Computed values

* RhSnTe (P2_1/c, #14): r2SCAN (remark: doubtful: the gap is so narrow that the bands may be inverted) reciprocal of the direction-averaged inverse hole effective mass 0.253 m_0
* Ge2PdPt3 (Pmc2_1, #26), (110) surface plane, 9.9 Å thick film: r2SCAN surface energy σ 1.3 J m-2
* Cl2KTl (R3m, #160), Eu replacing K, substitution level 1/7: LC-ωPBE total magnetic moment per cell 8 Bohr magnetons, largest local magnetic moment (spin contribution) 6.910 Bohr magnetons
* linzhiite (iron disilicide), Ta replacing Fe, substitution level 1/8: LDA (remark: doubtful: it includes the strain energy of another functional's geometry) substitution energy E_sub 2.9 eV
* indium bismuthide (Pmmn, #59), (010) surface plane, 16.9 Å thick film: vdW-DF-cx electron work function 4.1 eV
* Co3Cr, thin (0001)-oriented layer, thickness of about 8 Å, with substitution of the outermost Co by Fe: r2SCAN (remark: doubtful: the cells may be in different spin or electronic states, so their differences needn't come from the stated change) magnetization M 0.7 μB/atom
* Ag4Cu4O5P (C2, #5), distant dopant pair: LDA DOS within ~0.4 eV of EF 0.293 states/eV per atom
* ZrCo6Si6 (P6/mmm): PBEsol DOS within ~0.4 eV of EF 0.639 states/eV per atom, shear modulus (VRH average) 139.8 GPa, Young's modulus (Voigt–Reuss–Hill average) 346.3 GPa, elastic stiffness c11 386.9 GPa, elastic stiffness c12 108.7 GPa, elastic stiffness c13 124.3 GPa
* AsBBaIr2 (I4mm, #107): HSE06 computed VBM–CBM gap 0.0 eV
* MnNi3 (I4/mmm), (100) surface, 7.0 Å film: LDA (remark: not the ground state) DOS within ~0.2 eV of EF 1.638 states/eV per atom, spin polarization around the Fermi energy 0.61 %, largest local magnetic moment (spin contribution) 3.568 Bohr magnetons
* CrF4Sr (I4/mcm, #140), neutral Sr interstitial, supercell of 24 atoms: TASK computed HOMO-LUMO gap 0.094 eV
* Ba2BiLi2Sb (P-6m2, #187), (11-20) surface plane, 12.3 Å thick film: HSE06 computed lowest direct band-gap energy E_dir 0.972 eV
* Fe3Te4 (R-3, #148), S replacing Te (3-fold site), substitution level 1/16: r2SCAN substitution energy E_sub -0.5 eV
* palmierite-type strontium orthovanadate: DD-r²SCANH computed largest eigenvalue gap in the neighborhood of the Fermi level 6.799 eV, computed HOMO-LUMO gap 6.799 eV [experiment: optical gap = 3.85 eV (rhombohedral, fundamental absorption boundary, optical absorption)]
* S6Se2Sn3Ta, neutral vacant S site (site 3 of 6) in a sheet, supercell of 36 atoms: HSEsol DOS within ~0.4 eV of EF 0.134 states/eV per atom
* ordered Mg0.5Zn0.5S0.5Se0.5 (R3m, #160), (11-20) surface plane, 6.0 Å thick film: HSE06@PBE computed VBM–CBM gap 3.5 eV